First-principles data

* CaCo4As2, (100) film, about 14 Å thick (on the ordered crystal's own axes), with P for the outermost As: HSE06 (remark: doubtful: the cells may be in different spin or electronic states, so their differences needn't come from the stated change) work function 4.47 eV
* tetragonal CaPt₂Ga₂ (100) surface (P4/nmm, #129), t_film = 8.2 Å: r2SCAN mean distance to the nearest neighbour 2.601 Å, distance between the film's outermost nuclei 6.775 Å, shortest distance between two atoms 2.454 Å
* ZrV3C4 (R-3m), neutral V vacancy (site 1 of 2), 32-atom cell, from the pure elements: r2SCAN formation energy 6.00 eV
* orthorhombic Ba₂Pd₃AgIn₄ (C222, #21), Pb dopant on an In site (site 2 of 3), on 1 of 12 sublattice sites: r2SCAN+rVV10 substitution energy 0.18 eV
* tetragonal Sc₂Cu₂In (100) surface (P4/mbm, #127), t_film = 14.3 Å: SCAN+rVV10 theoretical band gap 0.00 eV
* orthorhombic USi (010) surface (Pnma, #62), t_film = 3.5 Å: PBEsol+SOC theoretical band gap 0.00 eV
* tetragonal Ti₄Ru₅Ge (101) surface (P4/mmm, #123), t_film = 9.0 Å: r2SCAN mean distance to the nearest neighbour 2.499 Å, distance between the film's outermost nuclei 8.175 Å, shortest distance between two atoms 2.403 Å
* triclinic NaTePO₅ (P-1, #2), F dopant on an O site (site 5 of 5), on 1 of 20 sublattice sites: PBEsol substitution energy 0.98 eV